Formula & Symmetry & Functional & Heat of formation [eV per atom] & experiment \\
\hline
Cu2Th3S7 & P1 & r2SCAN meta-GGA & -1.7 & - \\
BaLaYSnOS & P4/nmm & r2SCAN+rVV10 & -2.2 & - \\
K2LiTe & R3m & r2SCAN+rVV10 & -0.9 & - \\
CuSc31Se32S16 & C2/m & r2SCANh & -2.0 & - \\
Mg2Sc7InTiTe14Se2 & R3m & r2SCAN+rVV10 & -1.2 & - \\
Ag8PbMg16ZnGa6S32 & P-42m & r2SCANh & -1.1 & - \\
Cs18O4Te3 & P21/m & r2SCAN+rVV10 & -1.1 & - \\
Chevrel-phase ThMo6S8 & - & r2SCAN+rVV10 & -1.1 & - \\
Y11Al2Ge8 & I4/mmm & r2SCAN meta-GGA & -0.9 & - \\
Ti4NiCd4 & I4/mmm & r2SCAN meta-GGA & -0.1 & - \\
HgZn2O3 & Fdd2 & r2SCAN meta-GGA & -1.1 & - \\
inverse spinel magnesium aluminium oxide & P4122 & r2SCAN meta-GGA & -3.2 & MgAl2O4 (Fd-3m): formation enthalpy = -2299.9 kJ/mol (298 K) \\